{"formula": "bare tungsten(110)", "case": "reaction Ru(EtCp)2 → C14H17Ru* + H* (by C-H scission; Ru(EtCp)2 = bis(ethylcyclopentadienyl)ruthenium) at a full inhibitor layer of acetylacetone (enol) (bound by Hacac → C5H7O2* + ½ H2; 2.7 per nm²), 1.48 nm² cell, gas at 10 Pa", "xc": "transition-state theory on optB88-vdW//r2SCAN+rVV10", "remark": "not checked against measurements; an unconfirmed saddle; assumes that the H is carried off; with estimated vibrations", "log10(r_net / s⁻¹) per site at 150 °C, competing reactions neglected": -12.7, "log10(r_net / s⁻¹) per site at 250 °C, competing reactions neglected": -10.7, "log10(r_net / s⁻¹) per site at 350 °C, competing reactions neglected": -9.2}